Computed values

- reconstructed NH2-bearing α-cristobalite SiO2(101) with F in place of 0.6 NH2 per nm², reaction NH2(surface) + HF(g) → F(surface) + NH3(g), in-plane supercell area: 1.63 nm2: rev-vdW-DF2//r²SCAN+rVV10 (remark: not checked against measurements; the surface is metastable, as it has a lower form) mean reaction energy (from zero up to this coverage) -0.73 eV
- initially bare Rh(111), after adsorbing 16.1 N per nm², reaction NH3(g) → N(surface) + 3/2 H2(g), 0.75 nm² cell: rev-vdW-DF2//r²SCAN+rVV10 (remark: r2SCAN+rVV10 missed its lab check; a rebuilt layer, which a real surface needn't reach; r2SCAN+rVV10's magnetism here may be an artefact) mean reaction energy (from zero up to this coverage) 1.28 eV
- GaN(10-10), bare before modification, with each of 3.0 N per nm² replaced by 3 F, reaction N(surface) + 3/2 F2(g) → 3 F(surface) + 1/2 N2(g), in-plane supercell area: 0.99 nm2: rev-vdW-DF2//r²SCAN+rVV10 (remark: not checked against measurements) mean reaction energy (from zero up to this coverage) -10.59 eV
- initially unpassivated, dimerized germanium (100) in the buckled p(2×2) structure, after adsorbing 6.3 iodine atoms per nm², reaction HI(g) → I(surface) + 1/2 H2(g), in-plane supercell area: 1.28 nm2: r²SCAN+rVV10 (remark: this method missed its lab check on metals) mean reaction energy (from zero up to this coverage) -1.55 eV
- 4H-SiC(000-1) with a full H monolayer on the surface C atoms, after 1.0 nm⁻² of the H have been replaced by Cl, reaction H(surface) + 1/2 Cl2(g) → Cl(surface) + 1/2 H2(g), in-plane supercell area: 0.98 nm2: HSE06//r²SCAN+rVV10 (remark: r2SCAN+rVV10 missed its lab check on metals; on the hexagonally stacked one of this polytype's two terraces) mean reaction energy (from zero up to this coverage) -0.04 eV
- reconstructed clean C54-TiSi2(001) after adsorption of 7.7 F per nm², reaction HF(g) → F(surface) + 1/2 H2(g), in-plane supercell area: 1.57 nm2: r²SCAN+rVV10 (remark: not checked against measurements; a rebuilt layer, which a real surface needn't reach) mean reaction energy (from zero up to this coverage) -1.65 eV
- GaAs(110) slab, initially bare, with Cl surface coverage of 11.8 atoms per square nanometre, reaction HCl(g) → Cl(surface) + 1/2 H2(g), in-plane supercell area: 1.35 nm2: HSE06//r²SCAN+rVV10 (remark: r2SCAN+rVV10 missed its lab check on metals; a rebuilt layer, which a real surface needn't reach) mean reaction energy (from zero up to this coverage) -0.49 eV
- Nb(110) surface carrying 19.6 adsorbed fluorine atoms per nm², with no termination before adsorption, reaction 1/2 F2(g) → F(surface), in-plane supercell area: 0.92 nm2: r²SCAN+rVV10 (remark: this method missed its lab check; a rebuilt layer, which a real surface needn't reach) mean reaction energy (from zero up to this coverage) -4.66 eV, mean reaction energy (from 13.0 per nm² up to this coverage) -3.70 eV
- initially bare α-Al2O3(1-102), after replacing 0.8 O per nm² by S, reaction O(surface) + 1/2 S2(g) → S(surface) + 1/2 O2(g), in-plane supercell area: 1.22 nm2: r²SCAN+rVV10 (remark: not checked against measurements) mean reaction energy (from zero up to this coverage) 2.30 eV
- initially bare Si(111), with adatoms and rest atoms (2×2), after adsorbing 2.6 F per nm², reaction 1/2 F2(g) → F(surface), 1.53 nm² cell: r²SCAN+rVV10 (remark: this method missed its lab check on metals; a rebuilt layer, which a real surface needn't reach) mean reaction energy (from zero up to this coverage) -4.94 eV, mean reaction energy (from 1.3 per nm² up to this coverage) -5.07 eV
- initially bare Ag(100), after adsorbing 3.0 F per nm², reaction F(g) → F(surface), 1.33 nm² cell: RPBE//r²SCAN+rVV10 (remark: r2SCAN+rVV10 missed its lab check) mean reaction energy (from zero up to this coverage) -3.31 eV
- MgO(111) pre-hydroxylated to 13.1 bridging OH/nm², with 3.3 OH/nm² subsequently displaced by F, reaction OH(surface) + HF(g) → F(surface) + H2O(g), in-plane supercell area: 0.92 nm2: HSE06//r²SCAN+rVV10 (remark: not checked against measurements) mean reaction energy (from zero up to this coverage) -0.94 eV, mean reaction energy (from 1.1 per nm² up to this coverage) -0.92 eV
- ZrN(100) slab, initially bare, with Cl surface coverage of 4.8 atoms per square nanometre, reaction Cl(g) → Cl(surface), in-plane supercell area: 0.84 nm2: r²SCAN+rVV10 (remark: not checked against measurements) mean reaction energy (from zero up to this coverage) -4.61 eV
- reconstructed clean β-Si3N4(0001) with 2 N replaced by 3 O at 1.3 sites per nm², reaction 2 N(surface) + 3 H2O(g) → 3 O(surface) + 2 NH3(g), in-plane supercell area: 1.50 nm2: HSE06//r²SCAN+rVV10 (remark: not checked against measurements; a rebuilt layer, which a real surface needn't reach; its edge-sharing tetrahedra may be unusually reactive) mean reaction energy (from zero up to this coverage) -5.83 eV, mean reaction energy (from 0.7 per nm² up to this coverage) -6.78 eV
- hydroxylated monoclinic ZrO2(001) with a bridging OH coverage of 7.5 per nm², in which 5.6 OH per nm² have been replaced by Br, reaction OH(surface) + 1/2 Br2(g) → Br(surface) + 1/2 O2(g) + 1/2 H2(g), in-plane supercell area: 1.07 nm2: rev-vdW-DF2//r²SCAN+rVV10 (remark: not checked against measurements) mean reaction energy (from zero up to this coverage) 2.02 eV
- hydroxylated tetragonal SrTiO3(001) (SrO termination, reconstructed) with Sr-Sr bridging OH and lattice OH, after replacing 5.0 OH per nm² with F, reaction OH(surface) + HF(g) → F(surface) + H2O(g), in-plane supercell area: 1.21 nm2: r²SCAN+rVV10 (remark: not checked against measurements) mean reaction energy (from zero up to this coverage) -0.67 eV, mean reaction energy (from 3.3 per nm² up to this coverage) -0.46 eV